Simulation summary

Y4GeSi3 (Pmm2) by r²SCAN => unscreened free-carrier plasma energy ħω_p 3.75 eV, minimum principal-axis bare plasma energy ħω_p,min 1.94 eV, lowest plasmon energy ħω_pl 14.94 eV, fraction of incident sunlight absorbed by an opaque specimen 52 %, fraction of daylight transmitted by a 10-nm-thick film 33 %, hyperbolic bandwidth 0.43 eV
MnNiPdAl (F-43m) by r²SCAN => electronic density of states at the Fermi level N(E<sub>F</sub>) 0.54 per eV per atom
Li<sub>2</sub>MgSiS<sub>4</sub> (No. 31) by r²SCAN => electron DOS effective mass 0.83 m_e, effective density of states at the conduction band edge at 300 K 1.9e+19 cm^-3, splitting between the lowest and second-lowest conduction bands 0.26 eV, m<sub>h</sub> 1.8 m_e, hole density-of-states effective mass 3.7 m_e, valence band effective density of states N<sub>v</sub> at 300 K 1.8e+20 cm^-3
PaNiAs (No. 187) by r²SCAN => plasma frequency 0.49 eV, rms Fermi velocity ⟨v_F²⟩^(1/2) 1.31 ×10⁵ m/s, electrical resistivity times electron MFP 290 ×10⁻¹⁶ Ω m², ħω_p,min 0.45 eV, maximum plasma frequency 0.57 eV, ρλ along the most favorable axis 230 ×10⁻¹⁶ Ω m²
BaSn<sub>2</sub>F<sub>6</sub> (No. 15) by r²SCAN => effective electron mass in the b direction 0.92 m_e, electron mass parallel to the a-axis 1.1 m_e, effective electron mass along c* 2.3 m_e
ScMgNi<sub>4</sub> (No. 216) by r²SCAN => L* value 81, CIE a* 0.00, yellowness (b*) 11, chroma C* 11
Rh<sub>2</sub>PdIn<sub>3</sub> (No. 123) by r²SCAN => electronic density of states at the Fermi level N(E<sub>F</sub>) 0.41 per eV per atom
Y<sub>5</sub>Pt<sub>2</sub>In<sub>4</sub> (No. 55) by r²SCAN => Bader partial charge averaged over Y sites 1.58 e, Bader partial charge averaged over Pt sites -1.97 e, Bader partial charge averaged over In sites -0.99 e
HfFeIrIn (No. 216) by HSE => computed energy band gap 0.00 eV
Rb<sub>2</sub>LaNb<sub>2</sub>O<sub>7</sub> (No. 63) by r²SCAN => V<sub>zz</sub> at the Rb nucleus 2.56 ×10²¹ V/m², Rb-site field-gradient asymmetry parameter 0.22, Rb quadrupolar coupling magnitude 8.25 MHz, highest-frequency Rb NQR line 4.16 MHz, V<sub>zz</sub> at the La nucleus -7.14 ×10²¹ V/m², La-site field-gradient asymmetry parameter 0.27
Ca<sub>3</sub>ZnO<sub>4</sub> (No. 31) by r²SCAN => avg. Bader vol. (Ca) 12.7 Å^3, avg. Bader vol. (Zn) 11.6 Å^3, avg. Bader vol. (O) 17.7 Å^3
Dy<sub>6</sub>Ni<sub>2</sub>Ga (No. 71) by r²SCAN => formation energy -0.39 eV/atom